Calculated properties

DFT (r2SCAN) gives a (111) slab of L12 Pd3Cu (slab: large) an adsorption energy of F by r2SCAN of 0.17 eV.
DFT (r2SCAN) predicts that TiSi2AsPS2 (space group Pnma) has a shear modulus of 19 GPa and a Young's modulus of 46 GPa.
DFT (r2SCAN) predicts that a (301) slab of AgCu3O4 (space group Pmmm) has a surface energy of 0.63 J/m².
HSE06+D3 gives CsAl3Sb2Te2 (space group I-4m2) a formation energy of -0.54 eV per atom.
DFT (r2SCAN) predicts that Ce8BiTh3O24 (space group P2/m) has a formation energy of -3.59 eV per atom.
DFT (r2SCAN) predicts that Li2SrLaMgScN4 (space group P2_1) has a magnetic moment of 0.00 μB per atom.
r2SCAN+rVV10 gives Ac3BiS3 (space group Cc) a volume of 29.3 Å³ per atom.
PBEsol, harmonic predicts that NbRuSi2 (space group Pnma) has a lowest optical phonon at Γ (negative if imaginary) by PBEsol of 81 cm⁻¹, a highest phonon at Γ without the LO shift by PBEsol of 480 cm⁻¹, a lowest phonon among the waves that double the cell (negative if imaginary) by PBEsol of 62 cm⁻¹, a most imaginary phonon (negative, or 0 if there is none) by PBEsol of 0 cm⁻¹, a top of the phonon spectrum by PBEsol of 484 cm⁻¹ and a mean phonon frequency by PBEsol of 251 cm⁻¹.
r2SCAN+rVV10 predicts that RbZr6Cl7 (space group P3) has a bulk modulus of 28 GPa.
r2SCAN+U gives brannerite-type MnV2O6 (remark: the magnetic order is undecided) a largest atomic moment of 4.10 μB, a magnetisation of 0.57 T and a lead of parallel spins over the best other order of 0.0 meV per magnetic atom.
DFT (r2SCAN) predicts that RhHfF7 (space group P2_1/c) has a bulk modulus of 78 GPa.
r2SCAN+rVV10 predicts that CsPd2S3 (space group R-3m) has a density of 4.93 g/cm³, an energy above competing phases of 6 meV/atom and a cohesive energy of 3.90 eV/atom.
DFT-LDA predicts that a (001) slab of WMoB2 (space group I4_1md) has a surface energy of 3.28 J/m².
r2SCAN+rVV10 gives HgF2 (space group P6_3mc) a shear modulus of 16 GPa and a Young's modulus of 46 GPa.
r2SCAN+U predicts that CaV7O8 (space group C2/m) has a magnetic moment of 0.00 μB per atom.
DFT (r2SCAN) gives a (411) slab of FeIr8 (space group I4/mmm) a work function of 5.26 eV.
DFT (r2SCAN) predicts that Cu2Ga2TeSe3 (space group C2) has a formation energy of -0.50 eV per atom.
hybrid DFT (HSE06) predicts that Ba3PbZrO7 (space group I4mm) has a magnetic moment of 0.00 μB per atom.
r2SCAN+U gives WMoO6 (space group P3) a volume of 14.9 Å³ per atom.
DFT (r2SCAN) predicts that double perovskite La2MgTiO6 has a density of 6.06 g/cm³, an energy above competing phases of -29 meV/atom and a cohesive energy of 6.70 eV/atom.
r2SCAN+rVV10 predicts that a (0001) slab of TlSnNb2S4 (space group P-6m2) has a surface energy of 0.36 J/m².
DFT (PBEsol) gives KBaScWO6 (space group F-43m) a magnetic moment of 0.00 μB per atom.
r2SCAN+rVV10 gives Cu3TaTe4 (space group Fmm2) a magnetic moment of 0.00 μB per atom.
r2SCAN+U gives Rb2CoWTe2O12 (space group C2/m) a bulk modulus of 128 GPa.